DFT results

- rhombohedral HgZn6S7 (space group R3m, rhombohedral): Stillinger-Weber (force field) (remark: without LO-TO splitting) maximum zone-center phonon frequency (no LO-TO splitting) 467 cm-1
- cubic YPd2Bi (space group Pm-3m, cubic): TPSS (remark: doubtful: it includes the strain energy of another functional's geometry) total energy with respect to the Fm-3m-ordered phase 103.3 meV per atom
- trigonal Hf2Pt2S3Se5 (space group P3m1, trigonal), under uniaxial strain of +2% in the [1-100] direction, other dimensions fixed: HSE06+D3 average nearest-neighbour interatomic distance 2.520 angstrom, shortest S nearest-neighbour distance 2.418 angstrom, longest center-to-vertex distance in the S coordination polyhedron 2.546 angstrom
- triclinic MgZn3Hg2S6 (space group P1, triclinic): MACE-MPA-0 (machine-learned potential) lowest zone-centre optic mode frequency (negative when imaginary) 37.30 cm-1
- NaF5 (space group I41/amd): r2SCAN (remark: doubtful) directionally averaged hole effective mass (harmonic mean) 0.589 m₀
- orthorhombic Mg3CdF8 (space group Cmmm, orthorhombic), -1.5% biaxial strain parallel to (100): LDA atomic volume 11.5 Å³ per atom
- monoclinic HfSnPt2S8 (space group P2/m, monoclinic): vdW-DF3-opt1 atomic volume 20.1 Å³ per atom
- cubic CmO2 (space group Fm-3m, cubic): PBEsol atomic volume 12.8 Å³ per atom